Within learned potential, on a structure that it relaxed and DFT didn't, the (211) surface of ZrNi4As2 (P42/mnm) (slab: large) is found to have a CO adsorption energy from a machine learning potential (structure relaxed with that potential, not DFT) of -1.637 eV. Within learned potential, on a structure that it relaxed and DFT didn't, a RuNiLaB2(001) slab (I-4m2) is found to have a CO adsorption energy from a machine learning potential (structure relaxed with that potential, not DFT) of -1.64 eV.